First-principles data

compound & system & theory & net spin on all the Ga atoms [electrons] & net spin on all the Ge atoms [electrons] & net spin on all the O atoms [electrons] & net spin on all the Zn atoms [electrons] \\
\hline
beta-gallium oxide & pair made of Zn incorporated on the Ga sublattice and Ge incorporated on the Ga sublattice, net charge +1, electron spin 1/2, host Ga sites with 4 bonds to O averaging 1.84 Å and 4 averaging 1.84 Å, symmetry close to C1 & r²SCAN on HSE06 geometries & -0.02 & 0.00 & 1.01 & 0.01 \\